DFT results

compound  space group  case  functional  density of states within about 0.4 eV of the Fermi level [states/eV per atom]
InMn8Nb3  P3m1  W at the Nb position (W_Nb) (next to 1 In, 12 Mn and 3 Nb), 1-in-9 replacement  PBEsol  1.247